Computed values

SbAsTeSe2 (R3m) by r2SCAN+rVV10 → monolayer strain on release from the crystal -0.4 %, center-to-center distance between adjacent layers in the bulk 9.71 angstrom, shortest interatomic distance between layers 3.78 angstrom
SrCaIrAl (R3m) by r2SCAN+rVV10 → monolayer strain on release from the crystal 1.3 %, center-to-center distance between adjacent layers in the bulk 7.82 angstrom, shortest interatomic distance between layers 4.44 angstrom
F6Ga2H2Mg (P-3m1) by r2SCAN+rVV10 → monolayer strain on release from the crystal -0.4 %, center-to-center distance between adjacent layers in the bulk 5.75 angstrom, shortest interatomic distance between layers 3.02 angstrom
CCl2Pa2 (R-3m) by r2SCAN+rVV10 → monolayer strain on release from the crystal 0.0 %, center-to-center distance between adjacent layers in the bulk 9.49 angstrom, shortest interatomic distance between layers 3.60 angstrom
BaCuSi (P4/nmm) by r2SCAN+rVV10 → monolayer strain on release from the crystal 0.2 %, center-to-center distance between adjacent layers in the bulk 9.62 angstrom, shortest interatomic distance between layers 5.13 angstrom
Ca2In2S5 (P-3m1) by r2SCAN+rVV10 → monolayer strain on release from the crystal -0.3 %, center-to-center distance between adjacent layers in the bulk 16.07 angstrom, shortest interatomic distance between layers 3.76 angstrom
BaCoGa (P4/nmm) by r2SCAN+rVV10 → monolayer strain on release from the crystal 0.8 %, center-to-center distance between adjacent layers in the bulk 9.20 angstrom, shortest interatomic distance between layers 5.03 angstrom
Ba2IrZn (R3m) by r2SCAN+rVV10 → monolayer strain on release from the crystal 0.5 %, center-to-center distance between adjacent layers in the bulk 8.49 angstrom, shortest interatomic distance between layers 5.04 angstrom
BaGaRhSr (R3m) by r2SCAN+rVV10 → monolayer strain on release from the crystal 1.3 %, center-to-center distance between adjacent layers in the bulk 8.47 angstrom, shortest interatomic distance between layers 4.86 angstrom
ordered BaGa0.5Al0.5 (R3m) by r2SCAN+rVV10 → monolayer strain on release from the crystal 0.4 %, center-to-center distance between adjacent layers in the bulk 9.19 angstrom, shortest interatomic distance between layers 5.07 angstrom
GeNi5S2 (I4/mmm) by r2SCAN+rVV10 → monolayer strain on release from the crystal 0.0 %, center-to-center distance between adjacent layers in the bulk 8.56 angstrom, shortest interatomic distance between layers 3.50 angstrom
PtRhSr6 (Amm2) by r2SCAN+rVV10 → monolayer strain on release from the crystal 0.0 %, center-to-center distance between adjacent layers in the bulk 6.93 angstrom, shortest interatomic distance between layers 4.32 angstrom
Mg3Si2O5(OH)4 (P31m) by r2SCAN+rVV10 → monolayer strain on release from the crystal 0.3 %, center-to-center distance between adjacent layers in the bulk 7.22 angstrom, shortest interatomic distance between layers 2.06 angstrom
C8H2Cl2O4Zn (P21/c) by r2SCAN+rVV10 → monolayer strain on release from the crystal 0.0 %, center-to-center distance between adjacent layers in the bulk 16.71 angstrom, shortest interatomic distance between layers 3.43 angstrom
FeRhSe2 (P-4m2) by r2SCAN+rVV10 → monolayer strain on release from the crystal -0.2 %, center-to-center distance between adjacent layers in the bulk 5.68 angstrom, shortest interatomic distance between layers 3.66 angstrom
Ca3MgBr8 (R-3m) by r2SCAN+rVV10 → monolayer strain on release from the crystal -0.2 %, center-to-center distance between adjacent layers in the bulk 6.27 angstrom, shortest interatomic distance between layers 3.88 angstrom